NiSe (space group P4/nmm), sheet, 1 layer by LDA (remark: doubtful) → DOS within ~0.2 eV of EF 1.401 states/eV per atom
hafnium carbide, (110) surface slab, roughly 10 Å in thickness, outermost Hf sites occupied by Ti by GGA-PBE → DOS within ~0.2 eV of EF 0.321 states/eV per atom